First-principles data

surface reaction CH$_2$CH$_2$CH$_2$C_ads → CHCH$_2$CH$_2$C_ads + H_ads on single-crystal Ir(211); rev-vdW-DF2 (remark: not checked against measurements); reaction energy (each species adsorbed separately) -0.41 eV
ZnInGaO$_4$ (indium gallium zinc oxide) [R3m], vanadium substitutional on Zn, ordered model, charge +3, no free-carrier scattering, 1e20 defects/cm³, averaged over directions; PBEsol (partly with r2SCAN force constants) + T-matrix and Boltzmann transport (remark: the same calculation in r2SCAN missed its lab check on dopants that give free carriers; the real, disordered material conducts heat much less well); lattice thermal conductivity at 300 K (with only the defect's mass change) 23.0 W/(m K)